Simulation summary

1. YSc2MgCu4 [R-3m]: r2SCAN width of the photon-energy range with hyperbolic dispersion 0.00 eV, mean interband ε″ (800–2500 nm) 43